crystal	symmetry	system	method	remark	result
rock salt Al0.75Sc0.25N with C on 2.08% of the anion sites and O on 2.08% of the anion sites	-	unstressed, disorder represented by a single Al36Sc12CN46O quasirandom cell	r²SCAN+rVV10	-	effective coordination number of carbon 5.8; mean bond distance of C to its bonded neighbours 2.088 Å; effective coordination number of oxygen 4.9; mean bond distance of O to its bonded neighbours 2.098 Å
InAlP2	No. 115	copper-on-aluminum substitution (Cu_Al), dopant-favourable growth limit, (Δμ_Cu, Δμ_Al) = (-0.08, -1.28) eV with respect to the elements	r²SCAN with HSE06 band edges	not converged with the cell's size; not checked against measurements	formation energy at the VBM for charge state 0 1.81 eV
reaction IrCp(CO)2* → Ir(CO)2* + (Cp)* on Ir(211) precovered with 7.7 O per nm²	-	cell cross-section 1.82 nm^2	rev-vdW-DF2	this method missed its lab check on clean surfaces' barriers; the barrier may be too high, as the path starts above the reactants' lowest state; no saddle was found on the path	peak energy of the proposed reaction pathway with respect to the gaseous reactant -1.81 eV
alpha-aluminium oxide	No. 167	carbon-on-oxygen substitution next to copper in an interstitial position (C_O–Cu_i), charge 0, spin 1/2, about C1 symmetry, nucleus: Al with 5 O at 1.84 to 2.12 Å, 1 C at 1.93 Å and 1 Cu at 2.21 Å, 2.21 Å from the atom with the most spin	r²SCAN on HSE06 geometries	-	²⁷Al nuclear quadrupole coupling constant (NQCC) -16.5 MHz; integrated spin magnetization in the atom's Voronoi volume 0.010 electrons
surface reaction MoOF4(ads) + Al(ads) → MoOF3(ads) + AlF(ads) on Mo(110) bearing 14.3 preadsorbed Al per nm²	-	cell cross-section 1.12 nm^2	rev-vdW-DF2	this method missed its lab check on clean surfaces' barriers; the saddle has no imaginary mode on a rigid slab	ΔE_TS relative to the clean surface (gas-phase reference for both) 1.21 eV
polar Pca2₁ phase of HfO2 with 6.25 cat.% La and 6.25 cat.% Nb	-	biaxially strained (-2%) (001) film, single Hf28La2Nb2O64 SQS, coherent polarization reversal by exchange of the polar and nonpolar spacer layers	r2SCAN meta-GGA	the same calculation in r2SCAN+rVV10 missed its lab check; real films switch at far lower fields	forward intrinsic coercive field (maximum-slope estimate from the switching path) 14.1 MV/cm; intrinsic coercive field from the maximum slope of the switching path, backward 14.6 MV/cm
Mo3Si	Pm-3n	interstitial He, most stable site, He next to 3 Mo and 2 Si	r2SCAN meta-GGA	-	ħω_min of the three He normal modes (frozen host) 61 meV; ħω_2 of He in the frozen host (ω_1 ≤ ω_2 ≤ ω_3) 61 meV; highest of the three localised-mode energies of helium (frozen host) 72 meV
α-In2Se3-type monolayer of In2S2Se (S-In-S-In-Se from the bottom)	-	polar start, lower cation fourfold and upper cation sixfold coordinated, relaxed	r²SCAN+rVV10	another form is lower than the polar one	unit cell length a 3.930 Å
titanium trialuminide (TiAl3)	No. 139	rhenium-on-aluminum substitution (Re_Al), lowest-energy inequivalent site	r2SCAN meta-GGA	-	Re Bader charge -3.66 e; μ(Re) 0 μ_B; trace of the relaxation volume tensor -1.1 Å^3; closest Re-Al contact 2.70 Å; closest Re-Ti contact 2.77 Å
polar o-Hf0.5Zr0.5O2 with 6.25% of the cations replaced by Mg and 3.12% of the O sites left vacant as compensation	-	lattice-matched to the polar phase's (111) plane under 0% biaxial strain, own minimum-energy orientation, cation disorder from a single Hf15Zr15Mg2O62 SQS	r²SCAN+rVV10	not checked against measurements	film energy relative to the polar orthorhombic phase (Pca2_1) film 0.0 meV per formula unit
palladium (Pd)	No. 225	under uniaxial tension along [111], all other stress components relaxed	DFT (PBEsol)	-	true tensile stress at 1% strain 1.94 GPa; true tensile stress at 2.5% strain 4.75 GPa; true tensile stress at 5% strain 9.17 GPa; true tensile stress at 7.5% strain 13.3 GPa
amorphous InZnO_x (In/Zn = 1/5)	-	Zn atom (neighbours O at 1.94, 2.02, 2.03 and 2.15 Å; nearest metal Zn at 2.84 Å; 2.38 Å from the defect) at interstitial H (charge +1; as a hydroxyl; nearest metals Zn at 2.2 Å, Zn at 2.4 Å, Zn at 2.6 Å, Zn at 2.7 Å and In at 2.8 Å)	r2SCAN meta-GGA	such values missed their lab check; a learned potential made the glass	⁶⁷Zn C_Q 18.5 MHz; asymmetry parameter of the nuclear quadrupole interaction 0.42